DFT results

zinc-blende silicon carbide, iron at the silicon position, 3C polytype, charge -1, spin 5/2, about Td symmetry, nucleus: C with 4 Si at 1.87 to 1.89 Å, 4.77 Å from the atom with the most spin, mean of 12 alike by DFT-HSE06 => carbon-13 contact hyperfine coupling 2.04 MHz, ¹³C anisotropic hyperfine parameter b (A∥ = a + 2b) 0.42 MHz, ∫(ρ↑ − ρ↓) dV over the atom's Voronoi cell 0.013 electrons, s contribution to the site's PAW-sphere spin magnetisation 0.002 electrons, integrated p spin density inside the atomic PAW sphere 0.007 electrons
cubic diamond (carbon), substitutional boron atom paired with a substitutional nitrogen atom, charge -1, spin 1/2, about Cs symmetry, nucleus: C with 4 C at 1.53 to 1.54 Å, 3.74 Å from the atom with the most spin, mean of 2 alike by PBEsol on HSE06 geometries => carbon-13 contact hyperfine coupling 15.2 MHz, ¹³C anisotropic hyperfine parameter b (A∥ = a + 2b) 0.99 MHz, ∫(ρ↑ − ρ↓) dV over the atom's Voronoi cell 0.010 electrons